DFT results

Calculations on Si impurity at the Sigma 11 (332) symmetric tilt boundary about [1-10] in fcc Al (areal solute density 1/1.12 nm⁻²) with DFT-r2SCAN (remark: not checked against measurements) yield a solute segregation energy at the as-cleaved fracture surface, no redistribution to more stable sites, relative to a substitutional site in bulk Al (negative means attraction to the surface) of -0.26 eV.